Calculated properties

diffusion of the interstitial N along the coincidence interface of Al3Sc(111) with Si-terminated 3C-SiC(111), matched at 4:13 surface cells, rotated by 13.9°, SiC strained by 4.1% and 4.1%
functional: RPBE
remark: the same calculation in r2SCAN missed its lab check; an idealized interface
segregation energy from the same defect in bulk Al3Sc (negative if bound): -1.61 eV

diffusion of the pair of substitutional Ag and a vacancy on Al sites along the Σ3 (112)[1-10] symmetric tilt grain boundary in L12 Al3Sc
functional: DFT (PBEsol)
remark: not checked against measurements
segregation energy from the same defect in bulk Al3Sc (negative if bound): -0.14 eV